Ga$_5$As$_4$Sb in No. 44, (100) surface plane, slab thickness = 8.2 Å by GGA-PBEsol -> CBM depth below vacuum 4.00 eV
SiC in No. 40, (100) surface plane, slab thickness = 8.6 Å by r²SCAN -> IP 5.18 eV; vs observed: SiC (cubic, F-43m): ionisation energy 7 eV (photoemission threshold)
Al$_2$PAs in No. 160, (11$\bar{2}$0) surface plane, slab thickness = 11.8 Å by LDA -> IP 5.67 eV
As$_3$P in No. 8 by PET-OMAD-S (machine-learned potential) (remark: doubtful: it includes the strain energy of another functional's geometry) -> mixing energy relative to P and As in the Cmce structure 26.16 meV per atom
Cd5S2Se2Te in I-4m2 by GGA-PBEsol -> conduction-band effective mass 0.06 mₑ
In$_2$Ga$_3$Sc$_3$N$_8$ in No. 6 by GGA-PBEsol -> V/N 13.4 Å³/atom
TiCoCuAl in No. 25, (110) surface plane, slab thickness = 6.5 Å by r²SCAN -> electronic density of states near the Fermi level (within about 0.2 eV) 0.836 states/eV per atom
ZrTiN2 in Cmmm by LDA -> electronic density of states near the Fermi level (within about 0.4 eV) 0.405 states/eV per atom
diamond-cubic Ge in Fd-3m, (111) surface, 9.8 Å film, hydrogen-capped by r²SCAN -> calculated smallest valence-to-conduction band gap at the same k-point 0.787 eV
WC-type MoC, (11$\bar{2}$0) surface plane, slab thickness = 8.7 Å by MACE-MPA-0 (machine-learned potential) -> surface energy γ 3.20 J m-2
TiTa$_2$Si$_6$ in No. 21 by PET-MAD-S 1.6 (machine-learned potential) -> E$_{form}$ -0.49 eV per atom
TiHfCN in No. 160, neutral Hf antisite on the Ti site, 28-atom supercell by GGA-PBE -> electronic density of states near the Fermi level (within about 0.4 eV) 0.288 states/eV per atom